| Formula | Functional | Remark | ΔE$_v$ (BaF$_2$ relative to GdTaO$_4$) [eV] | ΔE$_c$ (BaF$_2$ relative to GdTaO$_4$) [eV] |
|---|---|---|---|---|
| BaF$_2$(111) (Fm$\bar{3}$m) on a GdTaO$_4$(010) (P2/c) substrate | r2SCAN+rVV10 with HSE06 band edges | 4f levels left out | -1.65 | 1.59 |